## La2Rh2O7 (Fd-3m)
r2SCAN meta-GGA results
theoretical band gap: 0.00 eV

## C15H10BrClO (P-1)
HSE06 hybrid DFT results
theoretical band gap: 2.89 eV

## CsHgAsCl6 (P312)
r2SCAN+rVV10 results
theoretical band gap: 3.10 eV

## Rb2Sr2NpO6 (C2/m)
r2SCAN+U results
theoretical band gap: 3.08 eV